Crystal; Symmetry; System; Functional; Remark; Surface energy [J/m2]
alpha-PbF₂; -; (0 1 0) face, 5.8 Å thick film; DFT-r2SCAN; doubtful: it includes the strain energy of another functional's geometry; 0.42
Hf2ZrC3; P-3m1; (10-10) surface, 11.3 Å film; DFT-PBE; doubtful: it includes the strain energy of another functional's geometry; 3.91
ullmannite-type NiSbSe; -; (0 0 1) face, 6.0 Å thick film; DFT-r2SCAN; doubtful: it includes the strain energy of another functional's geometry; 0.52
NiMoP₂; P6₃/mmc; (101̄0) face, 5.8 Å thick film; PET-OMat-S (machine-learned potential); -; 1.50